DFT results

DFT (r2SCAN) run on Ir3Co4 (space group P-1), (001) surface, 11.6 Å film (remark: doubtful) finished: WF = 4.88 eV
DFT (r2SCAN) run on La6SbBi5 (space group C2/m), (010) slab, d_slab = 13.9 Å finished: WF = 3.50 eV
r2SCAN+SOC run on Y-Au-Al compound Y5Au4Al (space group P4/mmm), (110) slab, d_slab = 5.0 Å finished: WF = 3.35 eV
DFT-PBEsol run on Sc-Au-In compound Sc2Au3In (space group P-3m1), (10-10) slab, d_slab = 8.2 Å finished: WF = 4.00 eV
AM05 run on scandium nickel phosphide (ScNiP) (space group Pnma), (010) slab, d_slab = 7.4 Å finished: WF = 3.61 eV
DFT (LDA) run on calcium copper oxide (Ca2CuO3) (space group Immm), (100) slab, d_slab = 9.7 Å finished: WF = 3.03 eV
DFT (r2SCAN) run on Sc-Zn-In compound ScZnIn (space group P63mc), (11-20) slab, d_slab = 6.7 Å finished: WF = 4.33 eV
DFT (r2SCAN) run on Mg-La compound Mg8La (space group I4/mmm), (110) slab, d_slab = 20.3 Å finished: WF = 3.40 eV
hybrid DFT (HSE06) run on FeCo5, (010) film, about 10 Å thick, with Ni for the outermost Co finished: WF = 3.92 eV
HISS run on yttrium hafnium zirconium nitride (YHf2Zr3N6) (space group C2/m), (100) slab, d_slab = 13.7 Å finished: WF = 1.95 eV
DFT (LDA) run on Pt-Pd-Sn compound Pt2Pd2Sn (space group C2/m), (110) slab, d_slab = 10.2 Å finished: WF = 5.24 eV
SCAN+rVV10 run on Y-Ag-In compound YAg2In, (110)-oriented film, approximately 10 Å thick finished: WF = 3.96 eV